Simulation summary

crystal  symmetry  theory  bulk modulus B [GPa]
tetragonal CoAl3  P42/mnm  r2SCAN meta-GGA  120